| Crystal | Space group | Case | Functional | Result |
|---|---|---|---|---|
| Li3AlAs2Mo2O14 | P-1 | uniaxial strain ε = +2.4% along [001] | DFT-PBE | d_max from Li to its first coordination shell 2.451 Å; average lateral strain -0.463 % |
| NbLiO3 | C2/m | uniaxial strain ε = -1.6% along [010] | DFT-PBEsol | d_max from Li to its first coordination shell 2.095 Å; average lateral strain 0.143 % |
| LiH2OCl | Cmcm | - | DFT-PBE | d_max from Li to its first coordination shell 2.064 Å |
| LiCsH4SO5 | Cm | biaxially strained by +3% in the (001) plane | DFT-PBE | d_max from Li to its first coordination shell 2.036 Å; relative change in the (001) interplanar spacing -2.479 % |
| LiSbS2 | C2/c | biaxially strained by -0.5% in the (100) plane | DFT-PBEsol | d_max from Li to its first coordination shell 2.719 Å; relative change in the (100) interplanar spacing 0.276 % |
| RbLiTa2O6 | Pmm2 | +2% uniaxial strain along [100] | DFT-PBEsol | d_max from Li to its first coordination shell 2.102 Å; average lateral strain -0.401 % |
| ordered LiTa0.5Nb0.5O3 | Amm2 | biaxially strained by +4.5% in the (100) plane | DFT-PBE | d_max from Li to its first coordination shell 2.201 Å; relative change in the (100) interplanar spacing -1.974 % |
| VLiCs2O4 | Cmc21 | biaxially strained by +2% in the (001) plane | DFT-PBEsol | d_max from Li to its first coordination shell 2.074 Å; relative change in the (001) interplanar spacing -1.010 % |
| TaLi3O4 | Pmn21 | uniaxial strain ε = +0.5% along [001] | DFT-r2SCAN | d_max from Li to its first coordination shell 2.055 Å |
| Li3Ag3Sn2 | Pmm2 | - | DFT-PBE | d_max from Li to its first coordination shell 3.081 Å |